Simulation summary

- thermal ALD of HfSi on Si-terminated HfSi(210) (axes b < c < a) from HfCp2Cl2, then Si2H6, doses: 10 Pa for 2 s then 100 Pa for 10 s, with 5 s purges: a mean-field microkinetic model on rev-vdW-DF2 (worse than guessing on published processes) (remark: this model missed its lab check; the model has no sink for the precursor's carbon, so any that stays limits growth; no growth of HfSi, with solid SiC favoured; that may be false, as this functional puts deposition too far uphill) net Hf atom uptake per ALD cycle at 100 °C 0.00 atoms/nm², net Si atom uptake per ALD cycle at 100 °C 0.00 atoms/nm², net Hf atom uptake per ALD cycle at 200 °C 0.00 atoms/nm², net Si atom uptake per ALD cycle at 200 °C 0.00 atoms/nm², net Hf atom uptake per ALD cycle at 300 °C 0.00 atoms/nm², net Si atom uptake per ALD cycle at 300 °C 0.00 atoms/nm²